| crystal | space group | functional | altermagnetic (AM) stabilisation energy ΔE = min(E_non-AM) − min(EAM) [meV per magnetic atom] |
|---|---|---|---|
| copper oxide (CuO) | P42/m, #84 | r²SCAN+U | -18.8 |
| titanium vanadium oxide (TiV2O6) | Fdd2, #43 | r²SCAN+U | -21.5 |
| Ti2RuO6 | P-421m | r²SCAN+U | -0.4 |
| MnMoO4 | I41md | r²SCAN+U | -99.0 |
| CuMnBO3 | P1 | r²SCAN+U | -0.9 |
| terbium vanadium oxide (TbVO3) | Pnma, #62 | r²SCAN | -1.1 |
| LuTiO3 | Cc | r²SCAN+U | -10.1 |
| AuCrS2 | P63/mmc | r²SCAN | 3.7 |